First-principles data

formula	space group	case	functional	remark	result
Zn/O co-substituted wurtzite AlN (8.33% of cation sites Zn, 8.33% of anion sites O)	-	stress-free, Al44Zn4N44O4 SQS supercell, one configuration, monodomain	HSE06 hybrid DFT	not checked against measurements	piezoelectric coefficient e33 1.47 C m⁻²; piezoelectric coefficient e31 -0.55 C m⁻²; piezoelectric coefficient e15 -0.32 C m⁻²; thin-film piezoelectric stress constant e31,f (clamped) -0.99 C m⁻²
ligand-exchange intermediate for TiI4(g) + TiCl4(g) → TiClI3(g) + TiCl3I(g)	-	singlet, both breaking and forming bonds present	ωB97M-V//ωB97X-D3(BJ)	not checked against measurements	enthalpy relative to the separated reactants at 298 K 25.5 kJ/mol
substitutional W on the Mo site next to Se vacancy in freestanding 2H-MoSe2 monolayer	-	-	r2SCAN+rVV10	not checked against measurements	association energy for neutral defects (energy cost of separating the pair) 0.01 eV
the reaction BCl3* → BCl2* + Cl* on Ir(111)	-	-	r2SCAN+rVV10//rev-vdW-DF2	not checked against measurements	reaction energy with each species adsorbed separately -0.63 eV
loss of one F atom from adsorbed SiF3CH3 to the surface, forming SiF2CH3* and F*, on Si-terminated WSi2(112) in the tetragonal phase	-	-	harmonic transition-state theory on rev-vdW-DF2	this method missed its lab check on barriers	log10 of the forward rate constant in s⁻¹ at 200 °C 1.9; log10 of the forward rate constant in s⁻¹ at 300 °C 3.7; log10 of the forward rate constant in s⁻¹ at 400 °C 4.9; lg(k_rev/s⁻¹) at 300 °C, site-normalised, unit coverages -3.2; log10 of the reactive sticking coefficient at 300 °C -9.5
slab of Si(111) whose top-layer atoms are each capped with one H	-	etch step (*Si)Si(OH)3 + H2O(g) + H2O(g) → *SiH + H2O(g) + Si(OH)4(g) (H2O breaking the last Si-Si back bond, with a second H2O as the proton's relay; once the site has reacted with 2 H2O), 1.15 nm² slab model	r2SCAN+rVV10	its k-points omit Γ, so the gap may be too wide	highest occupied level of the slab relative to the vacuum level before reaction -4.86 eV; energy of the lowest unoccupied state of the initial slab, referenced to vacuum -3.36 eV
the gas-phase reaction Si(NMe2)4 → Si(NMe2)3 + NMe2	-	-	PBE0-D3(BJ)	not checked against measurements	DH_298 (bond dissociation enthalpy) 390.5 kJ/mol; ΔS(298 K, 1 bar) for the reaction 228 J/(mol K)
hafnium silicide (Hf2Si)	I4/mcm	ideal stoichiometry	PBEsol + transition-state theory with r2SCAN vibrations	the same calculation in r2SCAN missed its lab check on diffusion in compounds; a lower path may exist	E_a(Hf, ⊥ c, 300 °C) for net transport, non-tracer 5.83 eV; log10 of the mass-transport (not tracer) diffusion coefficient of Hf in cm²/s at 100 °C in the basal plane -79.0; log10 of the mass-transport (not tracer) diffusion coefficient of Hf in cm²/s at 300 °C in the basal plane -51.5; log10 of the mass-transport (not tracer) diffusion coefficient of Hf in cm²/s at 400 °C in the basal plane -43.9